Calculated properties

Nb2 Pd1 S6, nanosheet
functional: SCAN
work function: 5.7 eV

S2 Ta1, nanosheet
functional: DFT-LDA
work function: 5.3 eV

ReMoS4, sheet
functional: MS2
work function: 4.6 eV

Re1 Se1 Te1, nanosheet
functional: vdW-DF
remark: doubtful
work function: 3.6 eV

FeBr2, sheet
functional: GGA-PBE
work function: 5.1 eV

S4 Sn1 Ti1, nanosheet
functional: PW91
work function: 6.3 eV

ZrSnSe4, sheet, +0.5% uniaxial strain in its plane, at right angles to a shortest lattice vector
functional: GGA-PBEsol
work function: 5.8 eV

Cl2 N2 Sb1 V1, nanosheet, biaxially strained in plane by +1.6%
functional: GGA-PBEsol
work function: 5.8 eV

Se4 W1 Zr1, nanosheet
functional: vdW-DF-C09
work function: 5.8 eV

ordered Sn<sub>0.5</sub>Ge<sub>0.5</sub>Bi<sub>2</sub>S<sub>4</sub>, nanosheet
functional: optB88-vdW
remark: doubtful
work function: 6.4 eV

CuCrO4, sheet
functional: GGA-PBEsol
work function: 7.0 eV

Se4 Sn1 Ti1, nanosheet, biaxially strained in plane by +2.4%
functional: DFT-LDA
work function: 6.0 eV

Br2 La1 Zr1, nanosheet, biaxially strained in plane by +2.4%
functional: GGA-PBE
remark: doubtful
work function: 4.3 eV

Cu1 O1, nanosheet, in-plane uniaxial ε = +2.4%, ⊥ shortest lattice translation, other dimensions kept constant
functional: revPBE
work function: 4.8 eV

ordered Sn<sub>0.5</sub>Ge<sub>0.5</sub>Bi<sub>2</sub>Se<sub>4</sub>, nanosheet, biaxially strained in plane by -1.2%
functional: GGA-PBEsol
remark: doubtful: the k-mesh, or the interpolation on it, may be too coarse
work function: 5.4 eV

Mo1 Nb2 S8 Sn1, nanosheet, +3.2% uniaxial strain along the shortest lattice vector, other dimensions fixed
functional: GGA-PBEsol
work function: 6.0 eV